{"compound": "TaNbO5", "space_group": "Amm2", "method": "LDA", "remark": "doubtful: the cell and its end members may not have kept one structure", "excess enthalpy over a mechanical mixture of Cmmm Ta2O5 and Cmmm Nb2O5 [meV per atom]": -0.553}
{"compound": "Ta3NbO10", "space_group": "Cm", "method": "PBEsol", "excess enthalpy over a mechanical mixture of Cmmm Ta2O5 and Cmmm Nb2O5 [meV per atom]": -0.292}